Computed values

bond-breaking step SiH(CH₃)₃* → Si(CH₃)₃* + H* on oxygen-precovered ruthenium (0001), 9.8 O nm⁻², A = 1.02 nm² | harmonic transition-state theory on optB88-vdW//rev-vdW-DF2 (remark: the same calculation in rev-vdW-DF2 missed its lab check on clean surfaces' barriers; may be too fast, as any rise to the separated fragments isn't counted) | log10 of the rate constant of the forward reaction in s⁻¹ at 200 °C: 8.4 | log10 of the rate constant of the forward reaction in s⁻¹ at 300 °C: 9.0 | log10 of the rate constant of the forward reaction in s⁻¹ at 400 °C: 9.5
interstitial O in non-crystalline Ga-Zn oxide of metal ratio Ga:Zn = 1:1, site whose relaxed q = 0 state is a peroxy group, bonds in Å: first O to Ga 1.93 and Zn 2.02, second O to Zn 1.96 and 1.96 | HISS (remark: a learned potential made the glass; not checked against measurements, and a related check on crystals missed; a single hole may be bound too weakly; one site in one model; may include the glass's own relaxation) | effective electron correlation energy (U): -0.57 eV
monoclinic ZrO2 [P21/c], Cl on O's site next to interstitial H, charge -1, spin 1/2, on the O site with 3 Zr at a mean 2.09 Å, about C1 symmetry, nucleus: H with 2 Zr at 1.94 to 2.11 Å and 1 O at 2.20 Å, part of the defect, 3.52 Å from the atom with the most spin | r2SCAN on HSE06 geometries | isotropic component of the ¹H hyperfine tensor: 0.20 MHz | electron–nuclear dipolar coupling A_dip of ¹H (A∥ = A_iso + 2A_dip): 1.12 MHz | spin-up minus spin-down electron count in the atom's Voronoi cell: 0.008 electrons
Cr adatom on bare GaN(101̄0) | transition-state theory on HSE06//r2SCAN+rVV10 with r2SCAN+rVV10's prefactor (remark: the same calculation in r2SCAN+rVV10 missed its lab check on barriers; the adatom is metastable, as it's lower once it enters or rearranges the surface; assumes that the spin changes freely along the path) | site-to-site jump frequency per path along the second-easiest direction at 25 °C: 2.2e-08 s⁻¹ | site-to-site jump frequency per path along the second-easiest direction at 100 °C: 0.00030 s⁻¹ | site-to-site jump frequency per path along the second-easiest direction at 250 °C: 16 s⁻¹ | site-to-site jump frequency per path along the second-easiest direction at 400 °C: 6600 s⁻¹
atomic H adsorbed on Al/Sc-terminated Al3Sc(111) precovered with 2.5 (MeCp) per nm², A = 2.03 nm² | rev-vdW-DF2 (remark: the surface itself rearranges; may include a further rebuilding of the surface) | Bader charge on the adsorbate (net): -0.85 e | work-function difference between the surface with and without the adsorbate: 0.00 eV | highest harmonic wavenumber of the adsorbate: 1087 cm⁻¹
hydroxylated monoclinic HfO2(001), with 7.6 bridging OH per nm², surface Hf atom (bonded to 6 O, and to O of the adsorbate; 1.1 Å below the adsorbate-free surface's top heavy atom) beside intact adsorbed MoO2Cl2, coverage 0.95 per nm² | HSE06 ΔSCF on r2SCAN+rVV10 geometries (remark: its lab check passed, but had no case like this; less sure for a transition metal in a compound) | Hf 4f7/2 chemical shift referenced to the substrate's own Hf 4f7/2 line: 0.40 eV
the transition state of the gas-phase ligand exchange Cu(dmap)2 + Al(CH3)3 → Cu(dmap)(CH3) + Al(dmap)(CH3)2, doublet path; dmap: 1-dimethylamino-2-propoxide | ωB97X-D3(BJ) | r(Cu–O) for the bond being broken: 2.26 angstrom | Mayer bond order of the breaking Cu–O bond: 0.23 | r(Al–C) for the bond being broken: 2.17 angstrom | Mayer bond order of the breaking Al–C bond: 0.52 | r(Cu–C) for the bond being formed: 2.11 angstrom | MBO(Cu···C) for the bond being formed: 0.63
gas-phase dissociative ionization e⁻ + Ti(OMe)4(SMe2) → Ti(OMe)3(SMe2)⁺ + OCH3 + 2 e⁻ | B2GP-PLYP-D3(BJ)//ωB97X-D3(BJ) (remark: not checked against measurements) | thermodynamic energy threshold E_thr at 0 K: 8.78 eV
monoclinic WO₃ [#14], substitutional Rh on the W site (RhW), optimal growth conditions for doping, Rh at -0.69 eV and W at -5.96 eV on a chemical-potential scale where the pure elements are 0 | r2SCAN with HSE06 band edges (remark: not checked against measurements) | formation energy E_f of the defect with charge -3 for a Fermi level at the top of the valence band: 8.61 eV | ΔHf (EF = E_VBM + Eg/2): 3.24 eV
missing sulfur atom with 2 added fluorine atoms near the monolayer-MoS₂/amorphous-HfO₂ interface, 1.5 Å from interface 1, on the MoS₂ monolayer side | HSE06+D3(BJ) (remark: one site in one model; the defect moves or rebonds away from this site; includes a wider rearrangement of the stack; not checked against measurements) | binding energy (positive if bound) relative to 2 free F atoms (Fermi level at the VBM of monolayer MoS2): 8.70 eV
Ge dangling bond backed by Si_2Ge, with added Cl, in the interface region of SiO₂ on a strain-relaxed Si₀.₇₅Ge₀.₂₅(001) substrate, at a depth of 0.9 Å in the Si₀.₇₅Ge₀.₂₅ from interface 1 | HISS (remark: one site in one model; the site was built around H, so may be tight; a lower structure may be missing; not checked against measurements) | binding energy Eb referenced to an isolated Cl atom, positive for a bound state, with the defect charge unchanged at 0: 3.35 eV | binding energy with respect to free atomic chlorine (positive if favorable) for a Fermi level at the Si₀.₇₅Ge₀.₂₅ valence band edge: 3.35 eV | Cl binding energy relative to the gas-phase atom (positive when bound, EF midway between the VBM and CBM of Si₀.₇₅Ge₀.₂₅): 3.35 eV | BE w.r.t. free Cl atom (positive = bound, EF at Si₀.₇₅Ge₀.₂₅ CB edge): 2.87 eV
tungsten at a Σ3 (112)[11̄0] symmetrical tilt grain boundary in face-centered cubic copper, on Cu sites, solute coverage 6.39 atoms/nm² | PBEsol + Landauer transport (remark: the same calculation in r2SCAN missed its lab check on pure metals' clean boundaries; may not be converged) | ΔRA relative to the clean boundary: 0.877 fΩ m² | specific resistance: 0.981 fΩ m² | mean probability of electron backscattering at the interface: 52.6 % | Landauer G/A: 0.5358 ×10¹⁵ S/m²